Calculated properties

| formula | space group | method | formation energy per atom [eV per atom] |
|---|---|---|---|
| NiAs-type SnIr | - | PET-OMAD-S (machine-learned potential) | -0.22 |
| ZrTiSi2 | P21/m | PET-OMat-S (machine-learned potential) | -0.83 |
| Ta-Pt compound TaPt2 | Cmcm, orthorhombic | GGA-PBEsol | -0.76 |
| Cd4SSeTe2 | Cm, monoclinic | GGA-PBEsol | -0.46 |